First-principles data

When RbTlAg2Te2 (Pnnm, No. 58) (ordered, space group P2/m, 75% unlike pairs) is calculated with PET-OMAD-S (machine-learned potential) (remark: doubtful: a label or description may not fit the structure that was computed), the configurational energy relative to the ordered P-3m1 structure containing 25% unlike pairs is 15.32 meV/atom.

When NbSeS (P3m1) is calculated with MACE-MPA-0 (machine-learned potential) (remark: doubtful: it includes the strain energy of another functional's geometry), the configurational energy relative to the ordered P-3m1 structure containing 25% unlike pairs is 0.417 meV/atom.

When RbAg2TlSe2 (Pmma, No. 51) is calculated with r²SCAN, the configurational energy relative to the ordered P-3m1 structure containing 25% unlike pairs is 14.27 meV/atom.